## AuN2Te in P-1
HSE06+D3(BJ) results
volume per atom: 25 Å³ per atom

## BaZnAlSi2 in I-4m2, neutral Al vacancy, 25-atom cell
r2SCAN+SOC results
density of states N(E) averaged over approximately EF ± 0.4 eV: 0.282 states/eV per atom

## CaHgP2Sr in Cmc2_1, neutral phosphorus on the mercury site (P_Hg), 30-atom cell, from the pure elements
DFT (r2SCAN) results
defect formation enthalpy ΔHf: 1.7 eV

## wolframite-type scandium tantalate, arsenic-on-scandium substitution (As_Sc), 1 in 4
hybrid DFT (HSE06) results
theoretical maximum gap around the Fermi energy: 4.060 eV
theoretical energy gap between occupied and unoccupied states: 4.060 eV

## As2La2Pd in P6_3/mmc, neutral arsenic on the palladium site (As_Pd), 30-atom cell
DFT (r2SCAN) results
density of states N(E) averaged over approximately EF ± 0.4 eV: 0.257 states/eV per atom

## (11-20) AlCdSbSe surface in R3m, 15.2 Å film
HSE12s results
theoretical minimum direct band gap: 1.718 eV

## (11-20) Cu3Sn surface in P6_3/mmc, 13.7 Å film
DFT-LDA results
density of states N(E) averaged over approximately EF ± 0.2 eV: 0.328 states/eV per atom

## (010) NbTi3 surface in Amm2, 9.5 Å film
DFT (PBEsol) results
workfunction: 3.4 eV